Computed values

| formula | space group | method | average volume per atom [Å3/atom] |
|---|---|---|---|
| orthorhombic SnSr3H2 | Cmcm | r2SCAN+rVV10 | 26.7 |